| Compound | System | Theory | Remark | Result |
|---|---|---|---|---|
| amorphous SiCN:H with a hydrogen content of 39 at.% (simulation cell Si₃₆N₂₂C₂₈H₅₄) | reaction Si-N + H2S → Si-SH + H-N of one molecule with one Si-N bond, at one 1.81 Å bond picked as typical, with the attacked Si bonded to 1 H, 1 N and 2 C, and the leaving N to 3 Si at angles of 109° and 123° to the bond, at the transition state | r2SCAN+rVV10 | the glass is a bond-switching model | Bader charge on Si at the site of attack 2.73 e; Bader charge q(N) of the leaving atom -2.12 e; Bader charge of the sulfur from the molecule -0.44 e; AIM charge on the hydrogen atom being transferred 0.36 e |
| organosilicate glass (SiCOH) with CH3/Si = 2/3 (Si₂₇C₁₈O₄₅H₅₄ model) | reaction Si-CH3 + H2 → Si-H + CH4 of one molecule with one Si-CH3 bond, product geometry after breaking one typical 1.83 Å bond that joined the target Si (neighbors: 3 O, 1 C) to the leaving C (neighbors: 3 H, 1 Si, angles to this bond 109°, 110° and 113°) | r2SCAN+rVV10 | the glass is a bond-switching model | Bader charge on Si at the site of attack 3.12 e; Bader charge on the attacking H atom of the molecule -0.66 e |